According to HSE06 + transition-state theory with r²SCAN prefactors, H_i in a-InGaZnO$_4$ (quench rate 270 K/ps) (168-atom sample no. 7) (remark: a learned potential made the glass; the activation energy is too high, to judge by measurements) has a log10 of the diffusivity's Arrhenius prefactor in cm²/s (charge +1, 100 to 400 °C) of -1.0.
According to DD-PBE0 + transition-state theory with r²SCAN prefactors, interstitial hydrogen in amorphous indium zinc oxide (In:Zn = 2:1) (168-atom sample no. 1) (remark: a learned potential made the glass; the activation energy is too high, to judge by measurements) has a log10 of the diffusivity's Arrhenius prefactor in cm²/s (charge +1, 100 to 400 °C) of -0.9.
According to HSE06 + transition-state theory with r²SCAN prefactors, hydrogen interstitial (H_i) in a-In-Ga-Zn-O with In:Ga:Zn = 5:1:3 (168-atom sample no. 2) (remark: a learned potential made the glass; the activation energy is too high, to judge by measurements) has a log10 of the diffusivity's Arrhenius prefactor in cm²/s (charge +1, 100 to 400 °C) of -0.6.
According to r²SCAN + transition-state theory, interstitial H in amorphous In-Ga-Zn oxide (In:Ga:Zn = 1:4:1) (174-atom sample no. 7) (remark: a learned potential made the glass; the activation energy is too high, to judge by measurements) has a log10 of the diffusivity's Arrhenius prefactor in cm²/s (charge +1, 100 to 400 °C) of -1.8.
At the HSE06 (relaxed in HSE06) + transition-state theory with r²SCAN prefactors level, interstitial H in amorphous In-Ga-Zn oxide (In:Ga:Zn = 1:3:6) (154-atom sample no. 2) (remark: a learned potential made the glass; the activation energy is too high, to judge by measurements) shows a log10 of the diffusivity's Arrhenius prefactor in cm²/s (charge +1, 100 to 400 °C) of -0.5.
According to r²SCAN + transition-state theory, oxygen vacancy (V_O) in amorphous indium gallium oxide with In:Ga = 1:2 (180-atom sample no. 2) (remark: a learned potential made the glass; not checked against measurements; corrected for the glass's own relaxation) has a log10 of the diffusivity's Arrhenius prefactor in cm²/s (charge +2, 100 to 400 °C) of -1.0.
At the HSE06 + transition-state theory with r²SCAN prefactors level, hydrogen interstitial (H_i) in a-In-Sn-Zn-O with In:Sn:Zn = 3:1:2 (145-atom sample no. 1) (remark: a learned potential made the glass; the activation energy is too high, to judge by measurements on In-Ga-Zn oxides) shows a log10 of the diffusivity's Arrhenius prefactor in cm²/s (charge +1, 100 to 400 °C) of -2.6.
According to r²SCAN + transition-state theory, interstitial H in amorphous In-Zn oxide (In:Zn = 1:1) (162-atom sample no. 1) (remark: a learned potential made the glass; the activation energy is too high, to judge by measurements) has a log10 of the diffusivity's Arrhenius prefactor in cm²/s (charge +1, 100 to 400 °C) of -1.9.
According to HSE06 + transition-state theory with r²SCAN prefactors, interstitial hydrogen in amorphous gallium zinc oxide (Ga:Zn = 1:1) (162-atom sample no. 8) (remark: a learned potential made the glass; the activation energy is too high, to judge by measurements) has a log10 of the diffusivity's Arrhenius prefactor in cm²/s (charge +1, 100 to 400 °C) of -2.1.